Compound  Symmetry  Case  Functional  Remark  Result  observed
Ti3Co2Al3  P-62m  -  PET-OMat-S (machine-learned potential)  -  lowest optical phonon frequency at Γ (imaginary shown as negative) 153.6 1/cm  -
In2SnGeGa2Te6  Amm2  -  HSE06 hybrid DFT  -  enthalpy of formation -0.22 eV atom⁻¹  -
(001) PtAu surface  P4/nmm  t_film = 8.1 Å  r2SCAN meta-GGA  -  computed bandgap 0.00 eV  bulk Au0.5Pt0.5 (alloy): band gap = 0 eV (metallic, no gap)
Al2Ga4NP3As2  Pm  -  GFN1-xTB (tight binding)  -  volume 20.7 Å3/atom  -
(100) V7Rh surface  I4/mmm  t_film = 4.2 Å  r2SCAN meta-GGA  -  E_vac − E_F 4.63 eV  -
(110) CoGa2Al6 surface  Immm  t_film = 13.5 Å  r2SCAN meta-GGA  -  computed bandgap 0.00 eV  -
RhGaSe3  P2_1/m  two-dimensional crystal, 2-layer-thick film  TASK  -  valence band maximum below the vacuum level 5.66 eV  -
Mg3ZnSn2O8  Imm2  neutral Zn on the Sn site (Zn_{Sn}), 28-atom simulation cell  r2SCAN meta-GGA  -  avg. 1NN radial relaxation around the defect (+ outward, − inward) -0.014 angstrom; maximum atomic displacement in the host lattice 0.054 angstrom  -
GaS2  P-1  two-dimensional crystal, layer number N = 1  MGGAC  -  electron affinity (EA) 3.49 eV  -
La2Ir  P-3m1  (10-10) surface, 7.3 Å film  rev-vdW-DF2  -  E_vac − E_F 2.87 eV  -
AlSiP3  Pnma  (001) surface, 9.1 Å film  HSE06 hybrid DFT  -  electron affinity (EA) 4.76 eV  -
Hf2Zr2SSe7  P3m1  neutral Se vacancy (V_{Se}) (site 5 of 7), 48-atom simulation cell  rVV10  doubtful: the moment doesn't fit the electron count, so bands are partly filled on this k-mesh  computed gap between the highest occupied and lowest unoccupied levels 0.000 eV  -
boron disulfide  P2_1/c  C substitutional on B (C_{B}) (site 2 of 2), 1 out of 8  rVV10  -  net spin magnetization integrated over the cell 1 μ_B; maximum spin magnetic moment on a single atom 0.221 μ_B  -
RuPt  P4/mmm  (110) surface, 9.5 Å film  r2SCAN meta-GGA  -  ⟨d_NN⟩ 2.646 angstrom; height difference between the highest and lowest nuclei in the film 7.609 angstrom; shortest interatomic distance 2.588 angstrom  -
MgCd2ZnO4  C2/m  In substitutional on Cd (In_{Cd}), 1 out of 8  PET-OMat-S (machine-learned potential)  -  energy of substitution -0.24 eV  -
(110) Ta5W surface  P4/mmm  t_film = 9.2 Å  r2SCAN+SOC  doubtful  electronic DOS in a window of about ±0.2 eV centered on the Fermi energy 0.957 states/eV per atom  -
LiLa2FeO6  R-3  Ir substituting for Fe, 1 in 4  DFT (PBEsol)  not the ground state  net spin magnetization integrated over the cell 11 μ_B; maximum spin magnetic moment on a single atom 2.126 μ_B  -
Ta5W4Cu  P4/mmm  -  r2SCAN-L  -  electronic DOS in a window of about ±0.2 eV centered on the Fermi energy 0.839 states/eV per atom  -
(110) Sc2CrF8 surface  C2/m  t_film = 5.1 Å  r2SCAN meta-GGA  -  electron affinity (EA) 3.98 eV  -
Ba6Mg2In  Fmmm  (110) surface, 11.2 Å film  vdW-DF3-opt1  -  E_vac − E_F 2.62 eV  -
Zr2Al3  -  thin (110)-oriented layer, approximately 9 Å thick, {210} in cubic notation, with zinc replacing the outermost aluminum  DFT (PBEsol)  -  electronic DOS in a window of about ±0.2 eV centered on the Fermi energy 0.782 states/eV per atom  -
HfPtSi2  Pmn21  (010) surface, 17.1 Å film  DFT-LDA  doubtful: it includes the strain energy of another functional's geometry  E_surf 2.05 J/m^2  -
(100) AgBiSF2 surface  Cmcm  t_film = 7.6 Å  PET-MAD-S 1.6 (machine-learned potential)  -  E_surf 0.25 J/m^2  -
SbVS4  C2/m  -  rVV10  -  magnetic moment per atom 0.05 μB per atom  -